First-principles data

When an SnS-type monolayer of SnSe (at +1% biaxial strain, uniform polarization reversal at fixed lattice, at the transition state) is calculated with r²SCAN+rVV10 (remark: not checked against measurements), the shortest Sn–Se interatomic distance for Sn with 5 neighbours is 2.67 Å and the maximum Sn–Se bond length for Sn with coordination number 5 is 3.35 Å.